DFT results

According to DFT (r2SCAN), monoclinic Ba2PbZr3O9 (C2) (+3.6% biaxial strain in the (100) plane) has a hole mass (harmonic mean over directions) of 1.253 m_e, an energy relative to the unstrained cell of 29.66 meV/atom and a mean in-plane stress, positive in tension of 8.433 GPa.